First-principles data

## HBO2 [P212121], gap: G0W0
the Bethe-Salpeter equation (on r2SCAN's bands, from G0W0's gap) results
calculated first bright exciton energy (based on the G0W0 gap): 10.07 eV

## monoclinic KNbO2F2 [#11], gap: G0W0
the Bethe-Salpeter equation (on r2SCAN's bands, from G0W0's gap) results
calculated first bright exciton energy (based on the G0W0 gap): 5.02 eV

## cubic Cs3VS4 [#217], gap: G0W0
the Bethe-Salpeter equation (on r2SCAN's bands, from G0W0's gap) results
calculated first bright exciton energy (based on the G0W0 gap): 2.39 eV

## K3H5P4O14 [C2/c]
the Bethe-Salpeter equation (on r2SCAN's bands, from G0W0's gap) results
calculated first bright exciton energy (based on the G0W0 gap): 8.39 eV